formula & space group & system & method & result \\
\hline
monoclinic BiSb₅Te₉ & Cm & two-dimensional (2D) nanosheet, 1L & LDA & ionization energy 5.1 eV \\
BaCdAsF & P4/nmm & In substituting for Cd, 1 in 8 & MACE-MPA-0+D3(BJ) (machine-learned potential) & substitution energy -0.1 eV \\